Calculated properties

underdense amorphous InGaZnO4 of density 4.75 g/cm³, In atom (bonded to 5 O; 3.65 Å from the defect) at an O vacancy (charge 0; the missing O was bonded to 1 In, 1 Ga and 1 Zn; nearest metals In at 1.6 Å, Ga at 1.7 Å, Zn at 1.8 Å, In at 3.7 Å and Zn at 4.0 Å) by r²SCAN (remark: such values missed their lab check, which had only other elements; a learned potential made the glass) → nuclear quadrupole interaction constant C_Q(¹¹⁵In) -152 MHz, EFG asymmetry parameter η 0.65